r2SCAN+rVV10 run on WMo2S3Se3 in Cm, neutral Cu interstitial (Cu_i), 27-atom supercell, referenced to the pure elements (remark: doubtful: it includes the strain energy of another functional's geometry) finished: formation enthalpy = 1.83 eV
DFT-PBE run on GeSb4Te4 in P-3m1, neutral vacancy on the Sb sublattice (V_Sb) (3-fold site), 36-atom supercell, referenced to the pure elements (remark: doubtful) finished: formation enthalpy = 1.46 eV
DFT-r2SCAN run on LaCoSi (lanthanum cobalt silicide) in P4/nmm, neutral H interstitial (H_i), 24-atom supercell, referenced to the pure elements (remark: doubtful: it includes the strain energy of another functional's geometry) finished: formation enthalpy = -0.48 eV
DFT-PBE run on YScFe4 intermetallic in F-43m, neutral vacancy on the Y sublattice (V_Y), 24-atom supercell, referenced to the pure elements (remark: doubtful: it includes the strain energy of another functional's geometry) finished: formation enthalpy = 2.49 eV
DFT (LDA) run on NbMoSSe3 in P3m1, neutral Se-on-S antisite, 24-atom cell, from the pure elements (remark: doubtful: it includes the strain energy of another functional's geometry) finished: formation enthalpy = 0.75 eV
DFT-PBEsol run on wurtzite LiBr, neutral vacancy on the Li sublattice (V_Li), supercell of 36 atoms, under lithium-rich conditions finished: formation enthalpy = 4.46 eV
vdW-DF-cx run on β-MgCl2 in P-3m1, neutral vacancy on the Mg sublattice (V_Mg), supercell of 27 atoms, under chlorine-rich conditions (remark: doubtful: it includes the strain energy of another functional's geometry) finished: formation enthalpy = 1.32 eV
MACE-MPA-0 (machine-learned potential) run on HfSiO4 in Cmmm, neutral O interstitial, 24-atom cell, from the pure elements finished: formation enthalpy = 3.00 eV
SevenNet-l3i5 (machine-learned potential) run on Be2GaTi3 intermetallic in P-3m1, neutral Ga-on-Be antisite (Ga_Be), 36-atom supercell, referenced to the pure elements finished: formation enthalpy = -0.45 eV
r2SCAN+D3(BJ) run on ordered Ge0.5Si0.5O2 in C2, neutral vacancy on the Si sublattice (V_Si), 36-atom supercell, referenced to the pure elements (remark: doubtful: it includes the strain energy of another functional's geometry) finished: formation enthalpy = 15.30 eV
rev-vdW-DF2 run on InGa2Se3 (indium gallium selenide) in P3m1, neutral vacancy on the In sublattice (V_In) (site 2 of 2), 36-atom supercell, referenced to the pure elements (remark: doubtful: it includes the strain energy of another functional's geometry) finished: formation enthalpy = 2.18 eV
PET-OMAD-S (machine-learned potential) run on ordered Ta3Sn0.5Ge0.5 in Pm-3, neutral vacancy on the Ge sublattice (V_Ge), 32-atom supercell, referenced to the pure elements finished: formation enthalpy = 4.45 eV
DFT-r2SCAN run on t-Te, neutral F interstitial (F_i), 27-atom supercell, referenced to the pure elements (remark: doubtful: it includes the strain energy of another functional's geometry) finished: formation enthalpy = -1.49 eV
SevenNet-l3i5 (machine-learned potential) run on HfSiC2 in P63mc, neutral Si-on-C antisite (Si_C) (next to 1 Hf and 3 Si), biaxially strained by +0.8% in the (0001) plane (ordered-cell indices), supercell of 32 atoms, chemical potentials of the pure elements finished: formation enthalpy = -1.01 eV
DFT-PBEsol run on 4H-SiC in P63mc, neutral C vacancy (site 2 of 2), 32-atom cell, C-rich (remark: doubtful: it includes the strain energy of another functional's geometry) finished: formation enthalpy = 3.87 eV
DFT (LDA) run on InGaPSb in R3m, neutral vacancy on the Ga sublattice (V_Ga), 28-atom supercell, referenced to the pure elements (remark: doubtful: it includes the strain energy of another functional's geometry) finished: formation enthalpy = 0.94 eV